Computed values

a-InGaZnO (In:Ga:Zn = 10:1:1), O atom (bonded to 4 In; 3.37 Å from the defect) (the lower in shift of 2 such) at an O vacancy (charge +2; the missing O was bonded to 2 In and 1 Zn; nearest metals In at 2.4 Å, Zn at 2.5 Å, In at 2.6 Å, In at 3.3 Å and In at 3.6 Å) by r²SCAN (remark: not checked against measurements; a learned potential made the glass; the structure isn't a minimum in HSE06; includes a lasting rearrangement of the glass; without the cell's charged background, about 0.2 eV higher per unit of positive charge; with the core hole its sign may differ) => initial-state O 1s binding-energy shift (relative to its element's mean in the defect-free film) 0.04 eV, initial-state O 1s binding-energy shift (relative to the same atom without the defect) 0.03 eV
β-Si$_3$N$_4$, complex of substitutional Hf on the Si site and substitutional B on the Si site, charge 0, spin 1/2, about Cs symmetry, nucleus: Hf with 5 N at 1.97 to 2.62 Å, part of the defect, 2.04 Å from the atom with the most spin by DD-PBE0 on HSE06 geometries => net spin on the atom (in its Voronoi cell) -0.008 electrons
diffusion of the O self-interstitial along the (10-14) twin boundary in corundum Al2O3, charge 0 by r²SCAN (remark: this method missed its lab check) => migration barrier (along [-12-10]) 1.85 eV, migration barrier (along [-2021]) 1.80 eV, migration barrier in the easiest direction minus the bulk's 0.59 eV, migration barrier in the easiest direction minus the bulk's, plus the segregation energy -1.53 eV
hydrolysis of the Si–C bond in SiF$_3$-CH$_2$Si(OH)$_3$ (a cluster model of SiC or SiCO) by water in aqueous solution, 3 further explicit waters, in pure water, associative path by ωB97M-V/C-PCM//B3LYP-D4 (remark: this method missed its lab check; no saddle was found, so a constrained structure stands in for it) => Gibbs energy of the first transition state relative to the separated reactants (Si-O forms, 25 °C) 24.8 kJ/mol
gas-phase dissociative electron attachment e⁻ + AsH(NEt2)2 → AsH(NEt2)⁻ + NEt2 by r²SCAN-D4//ωB97X-D3(BJ) (remark: not checked against measurements) => thermochemical threshold energy at 0 K 1.05 eV
initially bare α-quartz SiO2(0001), closed by siloxane bridges, after replacing 1.4 O per nm² by 2 Cl each, 1.44 nm² cell by HSE06//r²SCAN+rVV10 (remark: a rebuilt layer, which a real surface needn't reach) => highest occupied level of the slab's upper half (relative to vacuum) -9.30 eV, lowest unoccupied level of the slab's upper half (relative to vacuum) -1.49 eV
aqueous conversion of [Co(C5H7O2)(OH)(H2O)3]⁺ (octahedral, singlet, ligand bound by 2 carbonyl O) to [Co(C5H7O2)(OH)(H2O)3]⁺ (octahedral, quintet, ligand bound by 2 carbonyl O), ligand, in any protonation state: acetylacetonate by PBE0-D3(BJ)/SMD//B3LYP-D4 with no outer waters (remark: not checked against measurements) => standard Gibbs energy change at 25 °C -7.7 kJ/mol
Si-H bond oxidation of Si(OH)$_3$-H by H$_2$O$_2$/HCl in water, 3 further explicit waters, etchant at 1 mol/L, its parts already together, an alternative to the lowest path found, multistep oxidation by r²SCAN-D4/SMD//B3LYP-D4 (remark: this method missed its lab check) => Gibbs energy barrier at 25 °C (largest rise from the reactants or any minimum reached first) 81.8 kJ/mol
amorphous In2O3, O atom (bonded to 4 In; 3.04 Å from the defect) at an O vacancy (charge +2; the missing O was bonded to 3 In; nearest metals In at 2.3 Å, In at 2.3 Å, In at 2.6 Å, In at 3.0 Å and In at 3.5 Å) by r²SCAN (remark: not checked against measurements; a learned potential made the glass; includes a lasting rearrangement of the glass; without the cell's charged background, about 0.2 eV higher per unit of positive charge; with the core hole its sign may differ) => initial-state O 1s binding-energy shift (relative to its element's mean in the defect-free film) -0.19 eV, initial-state O 1s binding-energy shift (relative to the same atom without the defect) -0.03 eV
amorphous In-Ga-Zn oxide (In:Ga:Zn = 2:1:2), O atom (bonded to 1 In, 1 Ga and 2 Zn; 3.87 Å from the defect) at interstitial H (charge +1; as a hydroxyl; nearest metals Zn at 2.5 Å, Ga at 2.5 Å, Zn at 2.5 Å, In at 2.7 Å and In at 2.7 Å) by LAK on r²SCAN geometries (remark: such values missed their lab check; a learned potential made the glass; includes a lasting rearrangement of the glass) => quadrupole coupling C_Q of ¹⁷O 2.41 MHz
perovskite-phase SrTiO$_3$ with Ba occupying 2 of the Sr sites and Zr occupying 2 of the Ti sites in 8 formula units, one quasi-random cell, stress-free, space group Cc by r²SCAN+rVV10 (remark: not checked against measurements) => mean bond length of Ba 2.828 Å, shortest bond of Ba 2.690 Å, effective coordination number of Ba 11.2, largest displacement of Ba from its ideal site 0.12 Å, mean bond length of Sr 2.737 Å, shortest bond of Sr 2.525 Å
o-HfO$_2$ (Pca2$_1$), complex of the O vacancy and substitutional Sr on the Hf site, in its lowest form at each charge by r²SCAN (remark: not checked against measurements) => relaxation volume (charge 0) 8.9 Å³, slope of the formation energy with tensile biaxial strain in the (001) plane (charge 0) -112 meV/%, slope of the formation energy with tensile strain under uniaxial stress along [100] (charge 0) -60 meV/%
neutral La atom interacting with a neutral Re atom in vacuum, lowest electronic state found, head-on collision, by centre-of-mass energy by scalar-relativistic CCSD(T) (remark: not checked against measurements; lacks spin-orbit coupling, which matters here) => distance of closest approach (at 1 eV) 1.861 Å, distance of closest approach (at 3 eV) 1.795 Å, distance of closest approach (at 10 eV) 1.657 Å, distance of closest approach (at 30 eV) 1.478 Å, distance of closest approach (at 100 eV) 1.241 Å
a single Zn adatom on bare RuAl(110) by transition-state theory on r²SCAN+rVV10 with rev-vdW-DF2's prefactor (remark: this method missed its lab check on barriers; the program warned about an electronic state; the slab's magnetism may be an artefact) => rate per path of hopping in the second easiest direction (25 °C) 160 s⁻¹, rate per path of hopping in the second easiest direction (100 °C) 17000 s⁻¹, rate per path of hopping in the second easiest direction (250 °C) 3.6e+06 s⁻¹, rate per path of hopping in the second easiest direction (400 °C) 7e+07 s⁻¹
reaction SiCH3* → CH3* + Si* on Ni-terminated δ-Ni2Si(100) (axes b < a < c) precovered with 13.4 Si per nm², 1.05 nm² cell by r²SCAN+rVV10//rev-vdW-DF2 (remark: the same calculation in rev-vdW-DF2 missed its lab check on clean surfaces' barriers; the surface itself rearranges) => activation barrier from the adsorbed reactant 1.49 eV, reverse activation barrier from the separately adsorbed products 2.21 eV, energy of the transition state less that on the clean surface, both relative to the gas 0.99 eV
Al(CH$_3$)$_2$Cl adsorbed on (110)-oriented, Al/Rh-terminated RhAl after prior adsorption of 5.9 Cl atoms per nm², 1.01 nm² cell by rev-vdW-DF2 (remark: this method missed its lab check on clean surfaces; the layer rearranges into a higher form than its reference, and a lower one may exist; an adsorbed state may be short-lived) => adsorption energy (negative if bound) -1.02 eV, change in adsorption energy from the clean surface (positive if weaker) 0.61 eV